SevenNet-l3i5 (machine-learned potential) run on cubic RbKCa2F6 (Fm-3m) finished: bulk modulus B_0 = 46 GPa
HSE06@PBE run on monoclinic Al6Sb5As (Pm), -1.5% [100] uniaxial strain finished: computed minimum vertical band gap = 1.248 eV
rev-vdW-DF2 run on monoclinic HfZr3N4 (C2/m), +2.4% [010] uniaxial strain finished: average DOS within approximately ±0.2 eV of the Fermi level = 0.317 states/eV per atom
PBE run on monoclinic SnGeSi4O12 (C2), biaxial ε_∥ = +1%, (001) plane finished: distance from silicon to the furthest atom in its first coordination sphere = 1.648 Å, strain perpendicular to the (001) plane = -0.071 %